Simulation summary

We ran PET-MAD-S 1.6 (machine-learned potential) on MoTiN2 [P-6m2] (remark: without LO-TO splitting) and found that its highest zone-center phonon is 650 cm-1. When tungsten triselenide [P-42_1m] is calculated with PBE (remark: without LO-TO splitting), the highest zone-center phonon is 348 cm-1. We ran LDA on B1 tin carbide (remark: without LO-TO splitting) and found that its highest zone-center phonon is 280 cm-1. We ran PBEsol on B2NP [R3m] (remark: without LO-TO splitting) and found that its highest zone-center phonon is 985 cm-1.